compound  space group  system  method  CBM depth below vacuum [eV]
InGaPAs  R3m  (11-20) surface, 10.4 Å film  PBE  4.1